Formula  Functional  O adsorption energy at 1/4 ML [eV]  O adsorption energy from 1/4 to 1/2 ML [eV]  O adsorption energy from 1/2 to 1 ML [eV]  Change in work function at 1/4 ML [eV]  Upright O vibration at 1/4 ML [cm⁻¹]  Energy of swapping the top two layers under oxygen [eV/atom]
oxygen adsorbed on Rh(111) strained by -0.5%  the mean of r2SCAN and BEEF-vdW  -1.92  -1.54  -0.565  0.66  478  0.00
oxygen adsorbed on V(110) strained by -2%  the mean of r2SCAN and BEEF-vdW  -5.08  -4.40  -3.33  -0.21  507  0.00